K2NiF4-type dicalcium silicate, biaxially strained by +3% in the (100) plane
functional: DFT-HSE06
calculated smallest direct gap: 6.834 eV
energy relative to the unstrained cell: 17.53 meV/atom
mean in-plane stress, positive in tension: 8.633 GPa

Zr2HfS3Se3 in No. 156
functional: PBEsol+SOC
calculated smallest direct gap: 1.065 eV

Rb2CsAt3 in No. 164, (0001) biaxial strain, ε∥ = +1%, ε⊥ = 0
functional: rSCAN
calculated smallest direct gap: 3.447 eV

Zn3CdS3Se in No. 160, shear strain of +3% between the [0001] and [11-20] directions
functional: B3PW91
calculated smallest direct gap: 2.636 eV